Computed values

| Compound | Symmetry | System | Theory | Remark | Result |
|---|---|---|---|---|---|
| Nb located at the Σ5 (001) twist grain boundary of bcc Mo | - | Mo substitutional site, 1.7 Å off the boundary plane, 1 solute/0.99 nm² | r2SCAN meta-GGA | this method missed its lab check | segregation energy from a substitutional site in bulk Mo (negative if bound) -0.04 eV |
| tetragonal Al$_2$SbAs | P$\bar{4}$m2, No. 115 | Sn at the Sb position (Sn$_\text{Sb}$), ordered alloy | DD-RSH-CAM | this method missed its lab check | highest stable charge 1 e; lowest stable charge -1 e |